Calculated properties

Compound	Symmetry	System	Method	Remark	Result
Al3CuNiPt	P3m1	-	r²SCAN	-	resistivity from phonons at 300 K (in the basal plane) 8.248 μΩ cm; resistivity from phonons at 300 K (along c) 12.59 μΩ cm; electron-phonon coupling constant λ 0.309; electrons' mean free path at 300 K 16.73 nm
Ga2At3	I41/amd	-0.75% isotropic strain within the (110) plane	HSE06	doubtful	density of states within about 0.2 eV of the Fermi level 0.107 states/eV per atom